Calculated properties

Rh$_{10}$SnPb (C2/m, monoclinic), uniaxial strain ε = -2% along [100] by r2SCAN → mean atomic volume 14.8 Å³/atom